DFT results

Task: estimate the MACE-MPA-0 (machine-learned potential) result for Ca₂LaO₆Sb (P2₁/c, monoclinic).
Answer: E_f -2.80 eV per atom